Computed values

[r2SCAN] Ca2NiSi3 (Fmmm), (110) surface, no spin: work function φ = 3.78 eV
[r2SCAN] AlPSe4 (I-4): mass density = 3.86 g cm⁻³, decomposition energy (negative if stable) = 14 meV per atom, cohesive energy per atom = 3.33 eV atom⁻¹
[r2SCAN+rVV10] Zr(CN₂)₂ (No. 58): magnetic moment = 0.00 μ_B/atom
[HSE06] SrBr₂Cl₄ (No. 64): computed lowest direct bandgap = 2.81 eV, computed electronic band gap E_g with SOC included = 2.64 eV
[r2SCAN] Sr₂Ge₂Si (No. 12): mass density = 4.13 g cm⁻³, decomposition energy (negative if stable) = -15 meV per atom, cohesive energy per atom = 3.81 eV atom⁻¹, total DOS at the Fermi energy = 0.14 per eV per atom
[r2SCAN] AlBO₃ (No. 60): computed energy band gap = 6.85 eV
[Boltzmann equation in r2SCAN] chalcopyrite BeSiN2 (I-42d), temperature: 300: direction-averaged lattice contribution to the thermal conductivity at 300 K from Boltzmann transport theory at the r2SCAN level = 179.26 W m-1 K-1, κ_lat along the lowest-conductivity axis (T = 300 K, BTE, r²SCAN) = 166.51 W m-1 K-1, r2SCAN Boltzmann-transport lattice thermal conductivity anisotropy (highest/lowest direction) at 300 K = 1.23, average frequency-normalised phonon linewidth at 300 K (Boltzmann transport, r2SCAN) = 0.15 %, proportion of κ_L due to wave-like phonon tunnelling at 300 K (Boltzmann equation, r2SCAN) = 0.35 %
[r2SCAN] 6H-BaOsO3 (P63/mmc): volume per atom = 13.4 Å3/atom